- amorphous In-Ga-Zn oxide (In:Ga:Zn = 4:2:3), Zn atom (neighbours O at 1.95, 1.96, 1.97 and 2.07 Å; nearest metal Zn at 2.93 Å; 2.36 Å from the defect) at an O vacancy (charge +2; the missing O was bonded to 2 In and 2 Zn; nearest metals In at 2.2 Å, Zn at 2.3 Å, Zn at 2.4 Å, In at 2.5 Å and In at 3.4 Å): r2SCAN (remark: not checked against measurements; a learned potential made the glass; without the cell's charged background, about 0.2 eV higher per unit of positive charge; with the core hole its sign may differ) Zn 1s binding energy shift without final-state effects, relative to the Zn average in the defect-free film 0.41 eV, change in the atom's initial-state Zn 1s binding energy on introducing the defect 0.70 eV
- hydrogenated amorphous Si network (H12Si108) in which 10% of the atoms are H, one NO molecule, site of lowest insertion energy in one supercell, nearest atom of the unperturbed glass 2.51 Å from its center, tightest contact N–H 2.36 Å, thermal motion neglected: r²SCAN+rVV10 (remark: a learned potential made the glass; the search can miss sites where the gas takes an electron or reacts; for the intact gas, which may also react with the glass) q_Bader(molecule) -0.08 e, integrated spin density on the molecule divided by the free-molecule value 0.97, molecular bond length d 1.170 Å, largest atomic displacement u_max (glass atoms only) 0.12 Å, glass-network distortion energy ΔE_dist 0.01 eV
- wz-Zn0.67Mg0.33O with Al and compensating vacancies on 8.33% and 4.17% of the cation lattice sites, respectively, σ = 0, single SQS configuration, Zn26Mg16Al4O48: r²SCAN+rVV10 mean Z*_⊥(O), perpendicular to c -1.93 e, mean c-axis Born effective charge of O -1.99 e
- vacuum-separated Hf0.5Zr0.5O2 (110) slab containing 5 cation planes and constructed from the non-centrosymmetric orthorhombic structure (space group Pca2_1), P_s along c, interleaved Hf and Zr atomic layers, nothing adsorbed: r²SCAN+rVV10 (remark: not checked against measurements) average bond length of 2-fold coordinated O at the surface with the lower vacuum level 2.01 Å, average Bader charge of 2-fold cation-coordinated oxygen at the lower-vacuum-level surface -1.26 e, average bond length of 3-fold coordinated O at the surface with the lower vacuum level 2.11 Å, average Bader charge of 3-fold cation-coordinated oxygen at the lower-vacuum-level surface -1.31 e
- InGaZnO4 quenched into the amorphous state at 270 K ps⁻¹, Ga atom (bonded to 4 O; 2.69 Å from the defect) at an O vacancy holding one H (charge -1; as H on metal; the missing O was bonded to 1 In, 1 Ga and 1 Zn; nearest metals Zn at 1.6 Å, In at 2.0 Å, Ga at 2.5 Å, Zn at 3.1 Å and Zn at 3.5 Å): LAK on r²SCAN geometries (remark: such values missed their lab check; a learned potential made the glass; it may ionize in a larger cell; metals trap two of the electrons, and in HSE06 such forms are almost never as stable as charge +1; includes a lasting rearrangement of the glass) C_Q (e²qQ/h) of ⁷¹Ga -15.8 MHz
- reaction MoCp(CO)2(NO)* → Mo(CO)2(NO)* + (Cp)* on Mo(110) precovered with 1.7 (Cp) per nm², 1.75 nm² surface supercell: harmonic transition-state theory on r²SCAN+rVV10//rev-vdW-DF2 (remark: the same calculation in rev-vdW-DF2 missed its lab check on clean surfaces' barriers; an adsorbed state may be short-lived; it may split as it lands; the barrier may be too high, as the path starts above the reactants' lowest state; may be too fast, as any rise to the separated fragments isn't counted) lg(k_fwd/s⁻¹) at 200 °C -18.1, lg(k_fwd/s⁻¹) at 300 °C -12.6, lg(k_fwd/s⁻¹) at 400 °C -8.8
- low quartz (silica), Fe at the Si position, charge -2, spin 2, about C2 symmetry, nucleus: Si with 4 O at 1.55 to 1.65 Å, 3.14 Å from the atom with the most spin, mean of 2 alike: DD-PBE0 on HSE06 geometries spin density integrated over the atom's Voronoi cell 0.006 electrons
- Nb2O5 in non-crystalline form, one Ar atom: rev-vdW-DF2 on r²SCAN+rVV10 geometries (remark: not checked against measurements; a learned potential made the glass) solution energy at the most stable site (relative to the free gas, negative if bound, median of 5 cells) 0.18 eV
- amorphous phase of In-Ga-Zn-O with 3:1:2 cation stoichiometry, O atom (bonded to 1 In, 1 Ga and 2 Zn; 2.99 Å from the defect) at an O vacancy holding one H (charge +1; as H on metal; the missing O was bonded to 2 In and 2 Zn; nearest metals Zn at 1.9 Å, In at 2.1 Å, In at 2.9 Å, Zn at 3.1 Å and Ga at 3.1 Å): r2SCAN (remark: not checked against measurements; a learned potential made the glass; without the cell's charged background, about 0.2 eV higher per unit of positive charge; with the core hole its sign may differ) O 1s binding energy shift without final-state effects, relative to the O average in the defect-free film 0.65 eV, change in the atom's initial-state O 1s binding energy on introducing the defect 0.14 eV
- Na + Cd system (two neutral atoms in free space), μ < 0 if Cd is δ−, lowest-energy electronic solution found: scalar-relativistic r²SCAN permanent dipole moment (PDM) at R = 1.8 Å 0.25 D, permanent dipole moment (PDM) at R = 2 Å -0.06 D, permanent dipole moment (PDM) at R = 2.2 Å -0.39 D, permanent dipole moment (PDM) at R = 2.4 Å -0.68 D, permanent dipole moment (PDM) at R = 2.6 Å -0.91 D, permanent dipole moment (PDM) at R = 2.8 Å -1.08 D
- the gas-phase reaction Al(CH3CH(CH2)CH3)2Cp → Al(CH3CH(CH2)CH3)(CH3)Cp + CH3CHCH2: transition-state theory on CCSD(T)//PBE0-D3(BJ) with Lindemann falloff (remark: the same calculation in ωB97M-V missed its lab check on main-group rates; a bond opens before this saddle, over an unknown barrier) log k upper limit (base 10, k in s⁻¹) at 300 °C and 100 Pa N2 -4.1
- AlH2(N(CH3)2) adsorbed on Al-terminated Al3Ta(110): RPBE//rev-vdW-DF2 (remark: the same calculation in rev-vdW-DF2 missed its lab check on binding energies) harmonic Gibbs free energy of adsorption at 10 Pa and 200 °C -0.15 eV, harmonic Gibbs free energy of adsorption at 10 Pa and 300 °C 0.13 eV, harmonic Gibbs free energy of adsorption at 10 Pa and 400 °C 0.41 eV
- amorphous phase of In-Ga-Zn-O with 1:1:4 cation stoichiometry, O atom (bonded to 4 Zn at 1.86 to 2.36 Å), quenched structure 2, no defects: r2SCAN (remark: such values missed their lab check; a learned potential made the glass) ¹⁷O quadrupole coupling constant (C_Q) -2.36 MHz, quadrupolar asymmetry parameter η_Q 0.74
- amorphous Ga-Zn-O with Ga:Zn = 2:1, O atom (bonded to 2 Ga and 2 Zn at 1.88 to 2.23 Å), quenched structure 1, no defects: r²SCAN with semicore states (remark: such values missed their lab check; a learned potential made the glass) ¹⁷O quadrupole coupling constant (C_Q) -2.96 MHz
- pseudomorphic Co/Ru(0001): PBEsol (remark: the same calculation in r2SCAN+rVV10 missed its lab check on wetting) formation energy per atom of monolayer 1 relative to the unstrained bulk metal (negative = wetting) 0.12 eV, incremental formation energy per atom of layer 2 vs. unstrained bulk metal 0.14 eV, incremental formation energy per atom of layer 3 vs. unstrained bulk metal 0.26 eV, first-monolayer wetting energy per unit area relative to the bulk metal (negative = wetting) 0.32 J/m², monolayer binding energy per adatom, relative to atoms in vacuum, for the first ML (> 0 if bound) 5.70 eV, E_buried − E_overlayer per film atom, for the first monolayer under the top substrate layer 0.29 eV
- zinc- and titanium-codoped wurtzite AlN, with 8.33% and 8.33% of cation sites occupied, respectively, (0001) growth plane, -3% biaxial strain, disorder represented by a single quasi-random Al40Zn4Ti4N48 supercell: HSE06 on r²SCAN+rVV10 geometries (remark: this method missed its lab check) calculated VBM–CBM gap (counting any defect levels) 2.96 eV
- gas-phase reaction MoH2Cp2 + Si(O)(OSiH3)2 → MoH(OSiH(OSiH3)2)Cp2, second reactant: a molecular model of a silanone, which is an Si=O; surface modeled: silica: ωB97X-D3(BJ) Hirshfeld charge of the molybdenum atom in the product 0.51 e, q(Si) at the reaction center of the product molecule (Hirshfeld) 0.47 e
- Cl/Si(001)-(2×1), Cl-covered everywhere but the reaction site, reaction PH3(g) → PH2* + H* (dissociative adsorption) at the two atoms of one dimer (bare Si and bare Si), surface cell area 2.36 nm²: rev-vdW-DF2//r²SCAN+rVV10 (remark: r2SCAN+rVV10 missed its lab check on barriers) activation barrier relative to the adsorbed state 0.67 eV, E_TS relative to separated reactants -0.68 eV, reverse barrier 1.64 eV
- Al(CH3CH(CH2)CH3)2F on Al-terminated Al3Ti(110): rev-vdW-DF2 (remark: some starts fell apart, so it may be short-lived) Al–F bond distance in the adsorbate 1.88 Å
- TiN(111) with a full monolayer of O at the next-layer N lattice sites and 1/3 ML H bonded to O, pyridine adsorbed, 0.93 nm² surface unit cell: rev-vdW-DF2//r²SCAN+rVV10 (remark: not checked against measurements) adsorption energy for molecular (undissociated) adsorption, negative if favourable -0.78 eV
- Zr6CuBi2 (space group P-62m), r2SCAN structure: LAK ρ₀λ product along a (constant mean free path approximation) 54.6 ×10⁻¹⁶ Ω m², ρλ along the c axis at constant λ 8.70 ×10⁻¹⁶ Ω m², ρλ (constant λ, from direction-averaged σ) 19.8 ×10⁻¹⁶ Ω m²
- the gas-phase dissociative ionization e⁻ + AlCl2(NH3) → AlCl2⁺ + NH3 + 2 e⁻: r²SCAN-D4//ωB97X-D3(BJ) (remark: not checked against measurements) 0 K thermochemical limit for the reaction 9.16 eV
- wurtzite GaN with B on 8.33% of the cation sites, (0001) film at +2% biaxial strain, one quasi-random Ga44B4N48 cell: r2SCAN (remark: not checked against measurements) unit-cell parameter a 3.194 Å, cell length c 5.055 Å
- orthorhombic TiSi2 (titanium disilicide) (space group #70), isolated 1.49 nm thick (001) slab, 7-atomic-layer slab, axes chosen so that a < b < c, current in the [1-10] direction at 300 K, from atomic-sphere projections: r2SCAN proportion of the total ballistic conductance G_bal on the Ti and Si atoms of plane 1 from the top 18.0 %, proportion of the total ballistic conductance G_bal on the Ti and Si atoms of plane 2 from the top 11.2 %, proportion of the total ballistic conductance G_bal on the Ti and Si atoms of plane 3 from the top 12.7 %, proportion of the total ballistic conductance G_bal on the Ti and Si atoms of plane 4 from the top 11.5 %, proportion of the total ballistic conductance G_bal on the Ti and Si atoms of plane 5 from the top 11.7 %, proportion of the total ballistic conductance G_bal on the Ti and Si atoms of plane 6 from the top 12.5 %
- reaction star-C4* → CCC* + C* on Al/Ir-terminated IrAl(110), star-C4: three bare carbon atoms around a fourth: rev-vdW-DF2 (remark: not checked against measurements) ΔE_rxn (species adsorbed separately) -0.65 eV
- amorphous phase of In-Ga-Zn-O with 1:1:2 cation stoichiometry, In atom (neighbours O at 2.09, 2.13, 2.19, 2.20, 2.23 and 2.29 Å; nearest metal Zn at 2.99 Å; 5.05 Å from the defect) at an O vacancy (charge +1; the missing O was bonded to 1 Ga and 2 Zn; nearest metals Ga at 1.9 Å, Zn at 2.1 Å, Zn at 2.5 Å, Zn at 3.2 Å and Ga at 3.3 Å): LAK on r²SCAN geometries (remark: not checked against measurements; a learned potential made the glass; the isotropic part lacks core polarization; this form is never the stable one in HSE06) ¹¹⁵In isotropic hyperfine coupling constant 66.5 MHz, weakest principal hyperfine coupling to the indium-115 nucleus 63.1 MHz, A_mid(¹¹⁵In) (hyperfine principal value of intermediate magnitude) 63.5 MHz, ¹¹⁵In A-tensor principal value (largest by absolute value) 72.9 MHz
- ligand-exchange pathway from Rh(CH2CHCH2)3 + SiH2Cl2 to RhH(CH2CHCH2)2 + SiHCl2CH2CHCH2 in the gas phase: ωB97M-V//ωB97X-D3(BJ) (remark: not checked against measurements; part of the path wasn't followed, so the barrier may be higher) ΔH‡(298 K) relative to separated reactants on the singlet surface 73.6 kJ/mol
- hydroxylated m-ZrO2(-111), bridging OH coverage 4.5 nm⁻², HfCl4 adsorbed on a full inhibitor layer of acetylacetone (enol) (bound by Hacac + OH* → C5H7O2* + H2O; 3.0 per nm²), less one molecule per cell,, 1.33 nm² surface unit cell: optB88-vdW//r²SCAN+rVV10 (remark: not checked against measurements; the reference layer relaxed to a lower form) adsorption energy for molecular (undissociated) adsorption, negative if favourable -1.99 eV
- gaseous BMe(OH2), name: aqua(methyl)boron: ωB97M-V//ωB97X-D3(BJ) boron 2s content of the orbital vacated by vertical electron removal 40 %, boron 2p content of the orbital vacated by vertical electron removal 36 %, carbon 2p content of the orbital vacated by vertical electron removal 7 %, oxygen 2p content of the orbital vacated by vertical electron removal 6 %, hydrogen 1s content of the orbital vacated by vertical electron removal 4 %, fraction of the vertically ionized orbital outside the occupied free-atom shells 5 %
- hydroxylated wurtzite ZnO(0001) surface with 5.6 OH per nm² in bridge sites, surface Zn atom (bonded to 4 O; 1.2 Å below the adsorbate-free surface's top heavy atom; one of 2 alike) beside the adsorbed product of the step OH* + aniline → NHPh* + H2O, surface coverage 0.92 nm⁻²: PBEsol ΔSCF on r²SCAN+rVV10 geometries (remark: the slab has an unscreened polarization field; the slab's own field lowers the top's lines by roughly 0.2 eV against the substrate's; the product may have lower forms) Zn 2p3/2 core-level shift with respect to the substrate line 0.22 eV
- H2O on an otherwise clean Cu(100) surface, molecular adsorption, coverage 0.99 nm⁻²: r²SCAN+rVV10 minimum O-Cu distance between adsorbate O and surface Cu 2.18 Å, largest O-H bond length change, adsorbed minus free molecule 0.008 Å
- amorphous phase of In-Ga-Zn-O with 10:1:1 cation stoichiometry, Zn atom (neighbours O at 1.91, 1.96, 2.02 and 2.08 Å; nearest metal In at 3.06 Å; 2.66 Å from the defect) at interstitial H (charge +1; as a hydroxyl; nearest metals In at 2.5 Å, In at 2.7 Å, Zn at 2.7 Å, In at 2.9 Å and In at 3.1 Å): LAK on r²SCAN geometries (remark: such values missed their lab check; a learned potential made the glass) ⁶⁷Zn C_Q 36.8 MHz, quadrupolar asymmetry parameter η_Q 0.65